First-principles data

Q: What does PBEsol give for AgCu5 [P2/m]?
A: The crystallographic density D_x is 9.581 g cm⁻³, the average nearest-neighbor distance ⟨d_NN⟩ is 2.518 Å, the a is 4.452 Å, the unit-cell parameter b is 2.632 Å, the c is 6.297 Å and the conventional-cell β is 91.54 degrees.

Q: What does CAM-B3LYP give for W3S2Se2Te2 [P3m1] (1 GPa)?
A: The theoretical band gap is 3.4 eV.

Task: estimate the r2SCAN+rVV10 result for Sn3Br4I2 [P-3m1] ((0001)-plane biaxial strain: +2%).
Answer: out-of-plane strain normal to (0001) -2.587 %

Task: estimate the AM05 result for V2Mn3Au [P63/mmc] (with the lattice vectors of Nb2Mn3Au).
Answer: density of states within about 0.4 eV of the Fermi energy 1.353 states/eV per atom

Q: What does rev-vdW-DF2 give for Ga3SbSTe5 [R3m]?
A: The density of states within about 0.2 eV of the Fermi energy is 0.389 states/eV per atom.

Task: estimate the LDA result for rubidium manganese trichloride [P4/mbm] (parallel magnetic moments).
Answer: total magnetic moment per atom 1.0 Bohr magnetons per atom

Task: estimate the PBEsol result for MgZn5Te6 [P3m1].
Answer: average electron effective mass 0.10 mₑ

Task: estimate the SevenNet-l3i5+D3(BJ) (machine-learned potential) result for InSnSe [R-3m].
Answer: C44 8.08 GPa and Hill-averaged Poisson ratio 0.348

Task: estimate the HSE06 result for tungsten [Fd-3m].
Answer: density of states within about 0.2 eV of the Fermi energy 0.855 states/eV per atom

Task: estimate the HSE06+D3 result for carbon disulfide [Cmce] (4 GPa).
Answer: lowest optical-branch frequency at the BZ center (negative for an imaginary mode) 60.59 cm⁻¹

Q: What does PBEsol give for CoAg2Ni6Cu6 [Fmm2] (2 GPa)?
A: The density of states within about 0.4 eV of the Fermi energy is 0.988 states/eV per atom, the spin polarization P close to the Fermi level is -51.34 % and the largest on-site spin moment is 1.658 μB.

Q: What does TPSS give for Mo2V2C3 [R3m]?
A: The density of states within about 0.2 eV of the Fermi energy is 0.593 states/eV per atom.